Simulation summary

- bare Ru(0001), ordered monolayer of the phosphonic acid C6H7O3P (R-PO(OH)2 → RPO3* + H2, R = phenyl), 3.97 molecules per nm², 2 per cell: r²SCAN+rVV10 on rev-vdW-DF2 geometries (remark: this kind of calculation missed its lab check; such changes were mostly too negative) work function shift relative to the uncoated surface -1.22 eV
- clean Ta(110), ordered monolayer of the thiol C12H26S (R-SH → RS* + ½ H2, R = dodecyl), areal density 4.35 nm⁻², 1-molecule supercell: r²SCAN+rVV10 on rev-vdW-DF2 geometries (remark: this kind of calculation missed its lab check; such changes were mostly too negative) work function shift relative to the uncoated surface -2.59 eV
- bare Cu(100), ordered monolayer of the phosphonic acid C8H19O3P (R-PO(OH)2 → RPO3H* + ½ H2, R = octyl), 3.94 molecules per nm², 1 per cell: BEEF-vdW on rev-vdW-DF2 geometries (remark: this kind of calculation missed its lab check; such changes were mostly too negative) work function shift relative to the uncoated surface -1.26 eV
- H–Si(111) (one H on each surface Si), ordered monolayer of the alkyne C14H26 (Si-H* + R-C≡CH → Si-CH=CHR*, R = dodecyl), areal density 3.13 nm⁻², 2-molecule supercell: optB88-vdW on rev-vdW-DF2 geometries (remark: this kind of calculation missed its lab check; such changes were mostly too negative) ΔΦ (vacuum level shift, no band bending) -0.85 eV
- OH/NH-terminated β-Si3N4(0001) (6.0 and 6.0 nm⁻², respectively), ordered monolayer of the aminosilane C8H21NSi (O-H* + R-SiMe2(NMe2) → O-SiMe2R* + HNMe2, R = butyl), areal density 2 nm⁻², 1-molecule supercell: optB88-vdW on rev-vdW-DF2 geometries (remark: this kind of calculation missed its lab check; such changes were mostly too negative) ΔΦ (vacuum level shift, no band bending) -1.11 eV
- clean W(110), ordered monolayer of the amine C6H7N (R-NH2 → RNH2*, R = phenyl), areal density 4.04 nm⁻², 2-molecule supercell: r²SCAN+rVV10 on rev-vdW-DF2 geometries (remark: this kind of calculation missed its lab check; such changes were mostly too negative) work function shift relative to the uncoated surface -2.29 eV
- clean Co(0001), ordered monolayer of the alkyne C6H10 (R-C≡CH → RCC* + ½ H2, R = butyl), areal density 4.76 nm⁻², 1-molecule supercell: r²SCAN+rVV10 on rev-vdW-DF2 geometries (remark: this kind of calculation missed its lab check; such changes were mostly too negative) work function shift relative to the uncoated surface -1.46 eV
- HfO2(-111) (monoclinic, clean surface), ordered monolayer of the phosphonic acid C11H26NO3P (R-PO(OH)2 → RPO3H* + H*, R = 11-aminoundecyl, H* on a surface anion), areal density 4.58 nm⁻², 2-molecule supercell: BEEF-vdW on rev-vdW-DF2 geometries (remark: this kind of calculation missed its lab check; such changes were mostly too negative; a proton has passed between the heads, so the equation gives their average form) ΔΦ (vacuum level shift, no band bending) -1.73 eV